| Formula | Space group | Functional | Energy of mixing from AgCuCdGeSe4 and AgCuCdGeS4 in the I-4 structure [meV/atom] |
|---|---|---|---|
| Ag1 Cd1 Cu1 Ge1 S2 Se2 | C2 | SOGGA | 5.189 |